| Compound | Space group | System | Theory | Volumetric strain [%] |
|---|---|---|---|---|
| CdCl2 | R-3m | at 3 GPa | PBE+D3(BJ) | -9.774 |
| smithsonite (ZnCO3) | R-3c | at 2.5 GPa | DFT (PBEsol) | -1.900 |
| AlB2-type VB2 | P6/mmm | at 10 GPa | DFT (PBEsol) | -3.120 |
| nitrate of potash-III | - | at 4 GPa | DFT (PBEsol) | -16.96 |